{"compound": "Sn3Si3N8", "space_group": "C2", "system": "+1.5% strain applied along the [001] axis", "method": "GGA-PBEsol", "direction-averaged hole mass m_h (harmonic mean) [m₀]": 1.447, "strain energy [meV/atom]": 1.130, "uniaxial normal stress (compression negative) [GPa]": 2.081}
{"compound": "Ba3ZnS4", "space_group": "R-3c", "method": "r²SCAN", "direction-averaged hole mass m_h (harmonic mean) [m₀]": 0.696}